DFT results

When β-Ga2O3 (C2/m) with Bi on 4.17% of the Ga sites (1.6×10²¹ cm⁻³) (periodic array of neutral dopants, site beside 6 O, at the undoped r2SCAN lattice, lowest competing form, moved to the site beside 4 O, site symmetry m) is calculated with r²SCAN (remark: not checked against measurements), the energy relative to the preferred form with site symmetry m is 0.54 eV, the average Bi nearest-neighbor distance is 2.130 Å, the shortest nearest-neighbour bond length at the bismuth atom is 2.102 Å, the longest Bi nearest-neighbor bond length is 2.181 Å and the Bi off-center displacement is 0.04 Å.